Calculated properties

V_O + 2H defect close to the β-Ga2O3(-201)/amorphous SiO2 interface, 1.0 Å deep, β-Ga2O3 side of interface 1 / DFT-HSE06 (remark: one site in one model; the passivant doesn't stay bonded at the defect; includes a wider rearrangement of the stack; not checked against measurements) / binding energy (positive if bound) relative to 2 separate atoms of interstitial H 5.9 Å into the amorphous SiO2 (Fermi level at the VBM of β-Ga2O3) -0.15 eV / binding energy (positive if bound) relative to 2 separate atoms of interstitial H 5.9 Å into the amorphous SiO2 (Fermi level at mid-gap of β-Ga2O3) -0.15 eV
monoclinic hafnia [P21/c], nitrogen in an interstitial position next to a tantalum substitutional on hafnium (N_i–Ta_Hf), charge -3, spin 1/2, about C1 symmetry, nucleus: N with 1 Ta at 2.10 Å, 3 Hf at 2.12 to 2.23 Å and 1 O at 2.38 Å, part of the defect, 2.1 Å from the atom with the most spin / DFT-HSE06 / ¹⁴N A-tensor eigenvalue of smallest magnitude 0.23 MHz / principal component of A(¹⁴N) with the second-largest magnitude -4.18 MHz / ¹⁴N HFC tensor principal value of greatest magnitude -4.62 MHz / core polarisation term of the ¹⁴N isotropic HFCC 0.03 MHz
an O vacancy near the interface of amorphous La2O3 on amorphous HfO2, 5.2 Å into the amorphous HfO2 from interface 2, at a site bonded to 3 Hf / TASK (remark: one site in one model; the glass itself may hold the carrier; the same calculation in HSE06 missed its lab check) / -1/-2 CTL referenced to the VBM of amorphous La2O3 3.89 eV
single Cr atom adsorbed on Rh(100) / r²SCAN+rVV10 (remark: the program warned about an electronic state; functionals disagree on its spin) / energy change on exchange with a top-layer atom 0.194 eV
cubic aluminum [Fm-3m], vacancy-mediated iron diffusion, substitutional on the Al site, paired with V_Al / RPBE on r²SCAN geometries (remark: not checked against measurements) / barrier to long-range 3D migration 1.17 eV / E_saddle,max (solute hops) − E_min (solute–vacancy pair) 1.17 eV / solute–vacancy binding energy (positive = attractive) -0.02 eV
Si(100)-2×1 surface saturated with H–Si–Si–NH2 dimers, all oriented the same way within a row, F atom (in F4S, which has no bond to the surface; bonded to S; one of 2 alike) of reacted SF6 (split into F4S (with no bond to the surface) and 2 × F (on Si)), at a coverage of 0.85/nm² / r²SCAN on r²SCAN+rVV10 geometries (remark: other products may be lower) / Q_Bader of F (ground state) -0.67 e / max–min spread in initial-state F 1s chemical shifts among like atoms 0.11 eV
a bilayer of WSiGeN4 (N-Si-N-W-N-Ge-N from the bottom) on MoSi2N4 in AbBcBbA BaAcAaB stacking, sites lettered from the bottom, anions in capitals, strained to a common lattice / r²SCAN+rVV10 (remark: not checked against measurements) / valence band maximum at the Γ point with respect to the top-surface vacuum level -5.684 eV / VBM weight on layer 1 from the bottom 4 % / VBM weight on layer 2 from the bottom 96 % / E_C(K) − E_vac,top -4.236 eV / contribution of layer 1 from the bottom to the conduction band minimum 100 % / contribution of layer 2 from the bottom to the conduction band minimum 0.00 %
hcp Ti symmetric tilt grain boundary with boundary plane (11-21) and tilt axis [1-100], 0 K tensile test along the boundary normal without Poisson contraction, 36-site bicrystal, smallest width 5.1 Å, boundary separation 13 Å, cutoff energy 450 eV, strain referenced to the pristine bicrystal length, tensile positive / DFT-PBEsol (remark: a lower structure of the boundary may exist; the cell's two boundaries interact) / σ_n at ε = 18% 16.5 GPa / σ_n at ε = 21% 17.5 GPa / σ_n at ε = 24% 18.3 GPa / σ_n at ε = 27% 19.0 GPa / σ_n at ε = 27.75% 17.7 GPa / σ_n at ε = 28.5% 17.9 GPa
hydroxylated hexagonal La2O3(0001), with 10.0 OH per nm², band of the bend of OH bonded to Hf and two La (the highest in wavenumber of 3 such; one mode per cell) at the reacting site before the step O-H* + O-HfCl3* → (O)2HfCl2* + HCl (earlier: HfCl4 binds at O-H and loses Cl as HCl), 1.2 nm² cell / r²SCAN+rVV10 (remark: not checked against measurements; one of several forms of this termination) / IR intensity per cell from the dynamic dipole normal to the surface 58 km/mol
interstitial boron near the Si(001)/SiO2 interface (model 2), 0.6 Å into the Si from interface 1, bonded to 2 O + 1 Si at charge +1, bonded to 2 O + 1 Si at charge -1 / HISS (remark: one site in one model; one charge is only metastable; includes a wider rearrangement of the stack; not converged with the cell's size; the same calculation in HSE06 missed its lab check) / trap energy E_T − E_V for the 0/-1 transition, referenced to the Si valence band 1.48 eV
4H-silicon carbide, chlorine substitutional on carbon next to a boron substitutional on carbon (Cl_C–B_C), 4H polytype, charge +1, spin 1/2, on the hexagonal site of C and the quasi-cubic site of C, about Cs symmetry, nucleus: Si with 3 C at 1.83 to 1.84 Å, 1 Cl at 2.49 Å and 3 Si at 2.61 to 2.62 Å, with the most spin / DD-PBE0 on HSE06 geometries (remark: the isotropic part lacks core polarization) / ²⁹Si Fermi contact term -156 MHz / ²⁹Si dipolar hyperfine coupling T (A∥ = a_iso + 2T) -46.5 MHz
monoclinic ordered Sc0.125Al0.875N [Cm], sodium substitutional on aluminum (Na_Al), chemically ordered alloy, 2a site, 4 N neighbors, mean bond length 1.91 Å / DD-RSH-CAM / acceptor level (0/-) above E_v 1.83 eV / acceptor level (0/-) below E_c 4.18 eV
(2×2)-O/Ir(111) (¼ ML, fcc hollow) after adsorption of 7.9 F per nm², reaction F(g) → F(surface), surface unit cell of 1.02 nm² / RPBE//r²SCAN+rVV10 (remark: r2SCAN+rVV10 missed its lab check; a rebuilt layer, which a real surface needn't reach) / cumulative average reaction energy up to this coverage, starting from zero -2.89 eV
HfZrO4 [Pc], Al on Hf's site next to N on O's site, polar orthorhombic phase, Hf and Zr in alternate (001) planes, charge -1, spin 1/2, on the O site with 2 Hf and 1 Zr at a mean 2.11 Å, about C1 symmetry, nucleus: Zr with 6 O at 2.01 to 2.34 Å and 1 N at 2.25 Å, 2.25 Å from the atom with the most spin / DFT-HSE06 (remark: this charge is never the stable one; the isotropic part lacks core polarization) / Zr-91 spin-dipolar hyperfine constant A_dip (A∥ = A_iso + 2A_dip) -0.97 MHz
an O vacancy with added H near the interface of amorphous SiO2 on amorphous InGaZnO4, 3.1 Å into the amorphous InGaZnO4 from interface 2 / HISS (remark: one site in one model; not checked against measurements) / H binding energy at fixed charge state q = +1 (free-atom reference, positive = bound) 3.26 eV / energy required to remove the H atom to a free atom, with the Fermi level at the CBM of amorphous InGaZnO4 2.53 eV
OH-terminated amorphous SiO2 (4.1 OH nm⁻²), reaction O-SiH2Me* + H2O → O-SiHMe(OH)* + H2 (co-reactant's ligand exchange; following O-H* + SiH3Me → O-SiH2Me* + H2; the grafted Si is bonded to one O of the surface), 1.45 nm² surface cell / rev-vdW-DF2//r²SCAN+rVV10 (remark: r2SCAN+rVV10 missed its lab check on barriers; one patch of a glass that a learned potential made) / forward barrier from the adsorbed state 1.23 eV / TS energy relative to isolated reactants 0.58 eV / reverse energy barrier from the product state before desorption 1.83 eV
gaseous AlCl2(NH2), name: amidodichloroaluminium / binary-encounter-Bethe (BEB) theory on Hartree-Fock orbitals with an ωB97M-V threshold (remark: this method missed its lab check) / peak electron-impact total ionization cross section (TICS) 11.1 Å²
monoclinic β-Ga2O3 (C2/m) with 4.17% of the Ga atoms replaced by Te (1.6×10²¹ cm⁻³), periodic supercell, dopant charge state q = 0, site next to 6 O, undoped r2SCAN cell parameters, site point group m, SOC not included / DFT-r2SCAN (remark: not checked against measurements; another form is close in energy, and other methods may prefer it; the conduction band edge is ill-defined) / majority-spin energy shift due to doping of the lowest-lying state of the split conduction band bottom -2.353 eV / majority-spin spectral weight of the lowest CBM sublevel 21 % / shift of the second-lowest majority-spin component of the split CBM relative to the undoped CBM 0.088 eV / majority-spin spectral weight of the second-lowest level of the split bottom of the conduction band 9 % / doping shift of the third-lowest level of the split conduction-band edge in the majority-spin channel 0.420 eV / spectral weight of the third-lowest level into which the conduction band edge splits, majority spin 68 %
the reaction MoOCl4* → MoOCl3* + Cl* on Si-terminated Mo3Si(110) precovered with 14.8 O per nm², 1.35 nm² cell / RPBE//rev-vdW-DF2 (remark: the surface itself rearranges; an adsorbed state may be short-lived; only a state on top of the layer, and a chemisorbed one may have been missed; it may split as it lands; the layer has a lower arrangement that the search missed; the layer rearranges into a higher form than its reference, and a lower one may exist; the reactant is unbound in this method, so this means little) / activation energy from the adsorbed reactant 1.63 eV
an extra Ni atom in amorphous Ga2O3, charge +3, mean over cells' lowest sites / DFT-r2SCAN (remark: this method missed its lab check; a learned potential made the glass) / nearest-neighbour distance from Ni 1.80 angstrom
reaction Al(MeCp)* → Al* + (MeCp)* on Al-terminated D023-ZrAl3(110) / optB88-vdW//rev-vdW-DF2 (remark: this method puts whole depositions too far uphill) / ΔE of reaction with adsorbates at infinite separation -0.05 eV
cubic gallium(III) arsenide, selenium substitutional on arsenic next to a nitrogen substitutional on arsenic (Se_As–N_As), charge +1, Cs symmetry, local vibrational mode: the 2nd highest of 3 / DFT-r2SCAN / harmonic ¹⁴N → ¹⁵N isotope shift for the defect N atom -14.2 cm⁻¹
β-Si3N4(0001) with 6.0 NH2/nm² and 6.0 NH/nm², band of the Mo-N stretch of N bonded to Mo and Si (mixed with the Si-N stretch of N bonded to Mo and Si; twist of NH2 bonded to two Si; one mode per cell) at the reacting site after the step N-H* + MoF6 → N-MoF5* + HF, 1.5 nm² supercell / DFT-PBEsol (remark: other bonds also changed, which the equation doesn't show; the product may have lower forms) / mean bond distance of the stretching bonds 1.784 angstrom
gas-phase oxidative addition Rh(MeCp) + HBr → RhH(MeCp)Br / ωB97M-V//ωB97X-D3(BJ) (remark: this method missed its lab check on transition metals' reaction enthalpies) / ΔH_rxn at 298 K -206.8 kJ mol⁻¹ / reaction Gibbs energy Δ_rG at 100 °C and 1 bar -149.0 kJ mol⁻¹ / reaction Gibbs energy Δ_rG at 200 °C and 1 bar -133.0 kJ mol⁻¹ / reaction Gibbs energy Δ_rG at 300 °C and 1 bar -116.9 kJ mol⁻¹ / reaction Gibbs energy Δ_rG at 400 °C and 1 bar -100.9 kJ mol⁻¹
interstitial H in amorphous In-Ga oxide (In:Ga = 2:1), 180-atom sample no. 4 / DD-PBE0 + transition-state theory with r²SCAN prefactors (remark: a learned potential made the glass; the activation energy is too high, to judge by measurements) / diffusion activation energy of the defect (charge state +1, 100–400 °C) 1.09 eV / log10 of the diffusion pre-exponential factor D_0 in cm²/s, charge state +1, 100 to 400 °C -2.5
parallel-oriented bilayer of GeI2 undergoing interlayer sliding from AbC AbC to AbC BcA order, anion positions in capital letters, lowest atomic plane first / optB86b-vdW (remark: not checked against measurements) / in-plane lattice parameter a constrained to the monolayer value 4.215 angstrom
a C dangling bond (backed by three Si, a C adatom over a second-layer C) near the interface of SiO2 on the polar faces of 4H-SiC (model 2), 0.5 Å into the amorphous SiO2 from interface 1, the Si face, (0001), of 4H-SiC against SiO2, total charge 0, reaction: C• + H2 → C-H + H / DFT-r2SCAN (remark: one path at one site in one model; the released atom ends up bonded, not free; only H's modes are counted; the same calculation in HSE06 missed its lab check) / ZPE correction to the forward barrier (H) -0.086 eV / ZPE(TS) − ZPE(initial state), D isotope -0.061 eV / zero-point energy correction to the reverse barrier for hydrogen -0.187 eV / ZPVE correction to the reverse reaction barrier with D -0.132 eV / ΔZPE of reaction for H 0.101 eV / difference in zero-point energy between products and reactants, with deuterium 0.071 eV
initially bare α-Al2O3(0001), then modified (O replaced by 2 Cl: 5.1 per nm²), recoil ejection of AlCl from the surface, kick along the outward normal to the group fragment of 1 Al and 1 Cl as a whole with ligands that it shared with its neighbours, which has 2 Al-O, 2 Al-Cl and 1 Cl-Al bonds to the surface and whose Al lies 4.32 Å below the highest atom, 1.37 nm² cell at 0 K / PBEsol on r²SCAN geometries (remark: not checked against measurements) / frozen-atom removal energy (to take neutral fragment of 1 Al and 1 Cl far away with every atom frozen) 10.11 eV
zinc-blende InP [F-43m], N on P's site next to O on P's site, charge 0, spin 1/2, about Cs symmetry / DD-PBE0 on HSE06 geometries / total indium spin population 0.48 electrons / total nitrogen spin population 0.09 electrons / total oxygen spin population 0.07 electrons / total phosphorus spin population 0.35 electrons
amorphous gallium zinc oxide with an atomic Ga:Zn ratio of 2:1, Zn atom (with a share of the trapped electrons; neighbours O at 2.01, 2.01 and 2.23 Å; nearest metal Ga at 2.49 Å; 1.6 Å from the defect) at an O vacancy (charge 0; the missing O was bonded to 2 Ga and 1 Zn; nearest metals Zn at 1.6 Å, Ga at 1.7 Å, Ga at 2.4 Å, Ga at 3.1 Å and Ga at 3.2 Å) / DFT-r2SCAN (remark: not checked against measurements; a learned potential made the glass; with the core hole its sign may differ) / initial-state chemical shift of the Zn 1s binding energy from its mean in the defect-free film 0.88 eV / ΔE_B(Zn 1s, initial state) with respect to the same site in the defect-free cell 0.58 eV
Mg3CdTe4 [P-43m], Bi on Te's site, an ordered alloy / DD-RSH-CAM / d_min(Bi–Mg), q = 0 2.83 angstrom / Bi off-site displacement, q = 0 0.18 angstrom / d_min(Bi–Mg), q = -1 2.75 angstrom / Bi off-site displacement, q = -1 0.12 angstrom
amorphous indium gallium zinc oxide with an atomic ratio of In:Ga:Zn = 1:1:4, Zn atom (bonded to 4 O at 1.94 to 2.02 Å) (the higher in coupling of 2 such), defect-free, melt-quenched sample 6 / LAK on r²SCAN geometries (remark: such values missed their lab check; a learned potential made the glass) / QCC C_Q for Zn-67 24.0 MHz